DFT results

Within r²SCAN+rVV10, a hexagonal Zr₅Ge₃(101̄0)/rhombohedral perovskite LaCuO₃(011̄2) stack, fit 2 is found to have a separation work of 8.02 J/m^2, a d_min (film–substrate) of 1.96 Å and a work function difference (film minus the substrate) of -2.78 eV. Within r²SCAN+rVV10, a cubic iron(110)/cubic YZn(110) stack is found to have a separation work of 3.21 J/m^2, a d_min (film–substrate) of 2.55 Å and a work function difference (film minus the substrate) of 1.11 eV.